Calculations on the band of the Hf-O stretch of O bonded to two Al and Hf (mixed with the Al-O stretch of O bonded to two Al and Hf; one mode per cell) at the reacting site after the step O-HfCl3* + H2O → O-HfCl2(OH)* + HCl (earlier: HfCl4 binds at O-H and loses Cl as HCl) on hydroxylated α-Al2O3(0001), with 15.3 bridging OH per nm² (1.4 nm² cell) with PBEsol (remark: not checked against measurements; the product may have lower forms; rough, from few k-points) yield a per-cell infrared absorption intensity summed over x and y in the surface plane of 240 km/mol.

Calculations on a Ge dangling bond (backed by two Si and one Ge) with N in place of the Ge near the interface of SiO2 on relaxed Si0.25Ge0.75(001) (1.4 Å into the Si0.25Ge0.75 from interface 1) with HSE06 (remark: one site in one model) yield a total spin magnetization in charge state +2 of 0.00 Bohr magnetons, a distance from the N atom to its nearest bonded neighbor, Si, in the +2 charge state of 1.677 angstrom and an IAO charge of the N atom, charge state +2 of -0.95 e.

With transition-state theory on HSE06-D3(BJ)//r²SCAN+rVV10 with a CCSD(T) cluster correction, we obtain for the reaction Ga(CH3)3(g) + H* → Ga(CH3)2* + CH4(g) (exchange with a surface group; the two bonds swap partners) at a surface Ge atom next to Ge on Si(001)-2×1 with H termination (calculated in a cell of 2.36 square nanometers) (remark: not checked against measurements) a log_10 r for barrier crossing from the gas phase (r in s⁻¹ per unoccupied site, p = 1 Torr, T = 400 °C) of -3.8, a log_10 r for barrier crossing from the gas phase (r in s⁻¹ per unoccupied site, p = 1 Torr, T = 600 °C) of -2.6, a log_10 r for barrier crossing from the gas phase (r in s⁻¹ per unoccupied site, p = 1 Torr, T = 800 °C) of -1.8, a log_10 r for barrier crossing from the gas phase (r in s⁻¹ per unoccupied site, p = 1 Torr, T = 1000 °C) of -1.2, a log10(k/s⁻¹) from the adsorbed state at 400 °C of 3.7 and a log10(k/s⁻¹) from the adsorbed state at 600 °C of 5.5.

Calculations on a C atom (in C12H29N3Ta; bonded to 3 H and C; one of 7 alike) of the adsorbed product of the step N-H* + Ta(NtBu)(NEt2)3 → N-Ta(NtBu)(NEt2)2* + HNEt2 on β-Si3N4(0001) surface with 6.0 NH2 and 6.0 NH groups per nm² (coverage 0.67 × 10¹⁴ cm⁻²) with r²SCAN ΔSCF on r²SCAN+rVV10 geometries (remark: its lab check passed, but had no case like this; the product may have lower forms) yield a C 1s core-level binding energy (CLBE, from the surface's pre-adsorption vacuum level, aligned to one measured peak) of 289.00 eV.

Calculations on the gas-phase ion-pair formation e⁻ + MoCl5(hmds) → MoCl5⁻ + hmds⁺ (rearranged) + e⁻ (hmds: bis(trimethylsilyl)amido) with B2GP-PLYP-D3(BJ)//ωB97X-D3(BJ) (remark: not checked against measurements) yield a 0 K thermochemical threshold energy of 3.71 eV.

With rev-vdW-DF2, we obtain for a ZrSSe (Se-Zr-S from the bottom) on ZrS2 bilayer in AbC AbC stacking (stacking sequence read from the bottom up, capital letters denote anions, lattice-matched by strain) (remark: not checked against measurements) a theoretical E_gap of 0.49 eV.

Calculations on interstitial N paired with Ti substituting for Rh in metallic rhodium (Rh) (No. 225) (supercell, N_sites = 108) with r2SCAN (remark: not checked against measurements; the interaction reaches far, so further shells and periodic images may matter) yield a maximum binding energy among the configurations examined (attraction positive) of 0.376 eV.

Calculations on a Si dangling bond (backed by three Si, a centre of the Pb family) near the interface of interface between SiO2 and Si(001) in model 2 (1.2 Å into the Si from interface 2, total charge 0, reaction: Si-H + NH3 → Si-NH2 + H2) with HISS (remark: one path at one site in one model; the bonds that change differ from those named; not checked against measurements) yield an IS energy vs. isolated neutral passivated site + NH3(g) of 0.17 eV and an E(TS) w.r.t. isolated passivated site (q = 0) + gas-phase NH3 of 2.38 eV.

With RPBE on r²SCAN+rVV10 geometries, we obtain for one Ca atom on free-standing monolayer 1T-PtSe2 with two Se vacancies, one in each face and as close as they can be (remark: the same calculation in r2SCAN+rVV10 missed its lab check) an E_bind at the most favourable binding site, free-atom reference, positive when bound of 3.94 eV, an energy of the transition state for crossing the sheet, with the free atom as zero of -2.42 eV, a most favourable site energy, adatom on the perfect sheet taken as zero of -2.04 eV and an energy relative to an adatom on the pristine sheet at the transition state for passing through of -0.52 eV.

With LAK on r²SCAN geometries, we obtain for an O atom (bonded to 4 In at 2.10 to 2.24 Å) in amorphous In2O3 (defect-free, quenched sample 7) (remark: such values missed their lab check; a learned potential made the glass) a ¹⁷O quadrupolar coupling constant C_Q of 2.27 MHz.

Calculations on the etch step (*O)2Si(OH)2 + H2O(g) → (*O)Si(OH)3 + *OH (H2O breaking the Si-O back bond; once the site has reacted with 1 H2O) on amorphous Si2N2O with NH2, OH and NH surface densities of 1.7, 3.4 and 3.4 nm⁻², respectively (Si site with initial Si-O bond lengths of 1.60, 1.63, 1.63 and 1.63 Å, cleavage of the 1.60 Å bond, 1.18 nm² surface cell) with RPBE//r²SCAN+rVV10 (remark: not checked against measurements; one patch of a glass that a learned potential made; one site of one small amorphous model; the surface is metastable, as it has a lower form) yield a reactant adsorption energy (negative if bound) of -0.43 eV and a reaction energy E_rxn of product formation at the best site located, referenced to infinitely separated reactants of -1.13 eV.

With PBEsol, we obtain for a 3-atom Nb cluster on Ti(0001) (lowest form found, unreacted with the surface) (remark: the same calculation in r2SCAN+rVV10 missed its lab check; includes a change of the slab's own moment; the program warned about an electronic state; the slab's magnetism may be an artefact) an energy to remove one atom from the cluster as an isolated adatom of 1.38 eV.